Calculated properties

When the (11-20) surface of Al2B2P3As (space group P3m1) (3.5 Å film) is calculated with PET-MAD-S 1.6 (machine-learned potential), the surface energy is 0.37 J m-2.
We ran B3LYP on magnesium on the indium site in indium gallium zinc oxide (space group Cmcm) (1-in-4 replacement) and found that its computed largest energy gap near the Fermi level is 2.250 eV, its computed gap between the highest occupied and lowest unoccupied levels is 0.000 eV and its maximum atom-resolved spin moment is 0.187 μB. When undoped InGaZnO4 (phase not stated) is measured, the band gap is 3.4 eV.
We ran PBEsol on platinum on the germanium site in chalcopyrite cadmium germanium diarsenide (1-in-8 replacement) and found that its computed gap between the highest occupied and lowest unoccupied levels is 0.000 eV.
When CuGa₂NiZr₈ (space group P422) is calculated with PBEsol, the ΔEf is -0.35 eV atom⁻¹.